DFT results

[OFR2] Ba2CaMgN8 (C2) (remark: doubtful: it includes the strain energy of another functional's geometry): BaCaN4–BaMgN4 mixing energy (C2 endmembers as reference) = 33.53 meV/atom